Computed values

With r2SCAN+rVV10, we obtain for Zn4SeS3 (space group I-42m) a net spin moment of 0.00 μ_B/atom.
Calculations on RbY2AgS4 (space group Cmcm) with r2SCAN+rVV10 yield a smallest principal effective mass of holes of 0.40 m0, a hole effective mass in the heaviest direction of 5.10 m0, a magnitude of the exchange splitting of the valence band edge of 0.00 eV and a splitting between the top two valence bands at the VBM of 0.23 eV.
Calculations on RbLiS (space group P4/nmm) with HSE06 yield a calculated band gap of 3.95 eV.
Calculations on the (221) ScB4 surface (space group P4/mbm) with r2SCAN yield a work function φ of 4.16 eV.
Calculations on LaAu4Zn2 (space group I4/mmm) with r2SCAN yield a theoretical density of 13.19 g/cm3, a signed distance to the hull of all other phases (positive above) of -5 meV/atom, an E_coh of 3.51 eV atom⁻¹ and a density of states at the Fermi energy of 0.41 per eV per atom.
With r2SCAN, we obtain for the (001) GdMn2Ge2 surface (space group I4/mmm) (remark: on the Gd side of (001), next to Gd) a r2SCAN energy of NH3 fragments coadsorbed on neighboring sites of -1.74 eV.
Calculations on Mg3SeS2 (space group Cmc21) with HSE06 yield an E_f of -1.52 eV atom⁻¹.
With r2SCAN, we obtain for Ca3Ga3N5 (space group P-1) a theoretical density of 4.37 g/cm3, a signed distance to the hull of all other phases (positive above) of 37 meV/atom and an E_coh of 4.35 eV atom⁻¹.